Computed values

- Ir(111) slab with a p(2×2) array of O adatoms in threefold fcc positions (¼ monolayer), surface Ir atom (bonded to 9 Ir, and to Cl of the adsorbate; 1.2 Å below the adsorbate-free surface's top heavy atom) beside intact adsorbed GaCl3, adsorbed at a surface density of 0.98 × 10¹⁴ per cm²: RPBE ΔSCF on r²SCAN+rVV10 geometries (remark: its lab check passed, but had no case like this; at best metastable, as a reacted form is lower) Ir 4f7/2 binding energy (referenced to the Fermi level, calibrated to one measured line) 60.44 eV, ΔE$_{B}$(Ir 4f7/2) relative to the substrate line -0.37 eV
- subsurface interstitial N under the Si/Ti-terminated TiSi(210) surface, axes b < c < a, the most weakly bound atom of an adsorbed layer of 5.1 N atoms/nm² (5 per cell), with the others left on the surface, most stable site 2.15 to 4.3 Å deep: r²SCAN+rVV10 on rescaled rev-vdW-DF2 geometries (remark: the same calculation in rev-vdW-DF2 missed its lab check on pure metals) energy relative to the adsorbed state N* 1.05 eV
- the gas-phase ligand exchange TaHI4 + AlH3 → TaH2I3 + AlH2I: PW6B95-D3(BJ)//ωB97X-D3(BJ) (remark: not checked against measurements) TS enthalpy at 298 K relative to separated reactants (singlet pathway, step 2 of 2) -95.7 kJ/mol
- second transition state in the aqueous oxidation of the Si-Si bond of SiF3-SiH2PH2 (a cluster model of phosphorus-doped silicon) by HO2⁻, 3 further explicit waters, etchant at 1 mol/L, multistep oxidation; at this point: 2 Si-O bonds form, Si-Si breaks, O-O breaks and H transfer: ωB97M-V/SMD//B3LYP-D4 Si(central)–Si(leaving) Wiberg index 0.65, IAO charge on the central Si atom 1.75 e, IAO-derived partial atomic charge on the Si being displaced 0.29 e
- initially bare rutile GeO2(110), after replacing 3.7 O per nm² by 2 Br each, reaction O(surface) + 2 HBr(g) → 2 Br(surface) + H2O(g), 1.07 nm² cell: rev-vdW-DF2//r²SCAN+rVV10 (remark: not checked against measurements; a rebuilt layer, which a real surface needn't reach; sensitive to the slab's thickness; this coverage is unstable against its neighbours, or a lower structure was missed) integral reaction energy at this coverage, averaged from zero coverage -0.64 eV, mean energy of reaction for raising the coverage from 2.8 per nm² to this value 0.26 eV
- reaction of adsorbed TiF4 with adsorbed SiI3 to adsorbed TiF3 and adsorbed SiFI3 on Si-terminated C49-TiSi2(021) (axes a < c < b): rev-vdW-DF2 (remark: this method missed its lab check; the surface itself rearranges; an adsorbate has partly split; further bonds break past the saddle) reaction barrier referenced to the separately adsorbed reactants 0.60 eV
- 4H-SiC in P63mc, vacancy of C next to interstitial H, on the quasi-cubic site of C, net spin 1 μB at charge +2 and 0 μB at charge +1, in a metastable form at charge +2: DD-r²SCAN (remark: one charge is never the lowest (negative U); such values missed their lab check) vertical emission energy for recombination of a conduction band electron with the defect in charge state +2 1.79 eV, vertical photoionisation energy for electron release from charge state +1 3.49 eV, E$_{abs}$ for hole photoemission to the valence band from q = +2 (vertical) 1.71 eV
- La$_{2}$O$_{3}$(0001) (hexagonal phase, clean surface), S atom (in F4S; bonded to 4 F) of reacted SF6 (split into F4S (on La) and 2 × F (on La)), adsorbed at a surface density of 0.83 × 10¹⁴ per cm²: r²SCAN ΔSCF on r²SCAN+rVV10 geometries (remark: not checked against measurements; other products may be lower; a little less sure, as it converged slowly) S 2p3/2 CLS relative to S coordinated to 6 F in an isolated SF$_{6}$ molecule -5.55 eV, final-state relaxation contribution to the S 2p3/2 chemical shift from sulfur bonded to 6 fluorine atoms in the free SF$_{6}$ molecule -1.92 eV